Computed values

Task: estimate the HSEsol result for substitutional Ge on the Hf site (GeHf) in zircon-type HfO₄Si (in its lowest form at each charge) (remark: not checked against measurements).
Answer: lowest principal elastic dipole moment at charge 0 (positive sign: defect expands the lattice) -18.5 eV, P_2 (q = 0), elastic dipole tensor eigenvalue with P_1 ≤ P_2 ≤ P_3 (positive for expansion) -14.8 eV and elastic dipole tensor, max. principal value (q = 0, > 0 for expansion) -1.2 eV

Q: What does DFT-HSE06 give for an interstitial Cl atom (Clᵢ) in β-Ga₂O₃ (in the lowest form on its migration path) (remark: a rival form or path lies close; not checked against measurements)?
A: The minimum principal component of the elastic dipole tensor, charge state +1, Fermi level at the valence band maximum (positive for expansion) is 15.7 eV, the middle eigenvalue of the elastic dipole tensor, charge state +1, E_F at the valence band maximum (positive for lattice expansion) is 18.5 eV and the highest principal component of the elastic dipole tensor, P_max (charge state +1, Fermi level at the valence band maximum, positive for expansion of the host) is 36.7 eV.